compound & space group & case & theory & remark & formation enthalpy [eV] \\
\hline
Ba1 Mg2 Sb2 & I4/mmm, no. 139 & neutral Sb vacancy (VSb), 45-atom supercell, referenced to the pure elements & PET-OMat-S (machine-learned potential) & - & 2.16 \\
In3 Sc2 Sr1 & P4/mmm, no. 123 & neutral Sc vacancy (VSc), 24-atom supercell, referenced to the pure elements & OFR2 & doubtful: it includes the strain energy of another functional's geometry & 1.09 \\
Nb2 Ni3 Si1 & R$\bar{3}$m, no. 166 & neutral Nb vacancy (VNb), 24-atom supercell, referenced to the pure elements & DFT-r2SCAN & - & 2.13 \\
Bi1 Rh4 Sb3 Sr2 & C222, no. 21 & neutral Sb vacancy (VSb) (5-fold site), 30-atom supercell, referenced to the pure elements & DFT-PBEsol & - & 3.71 \\